Task: estimate the r2SCAN+rVV10 result for the NbReTe<sub>4</sub> bilayer (remark: this method failed a lab check: work of separation).
Answer: work of separation W<sub>sep</sub> 0.341 J/m^2